Computed values

| formula | space group | case | method | remark | density of states within about 0.4 eV of the Fermi level [states/eV per atom] |
|---|---|---|---|---|---|
| Au2InSn3 | P-6m2, #187 | Zn_Sn (site 4 of 4), 1 in 18 | r2SCAN+D3(BJ)-ATM | doubtful | 0.435 |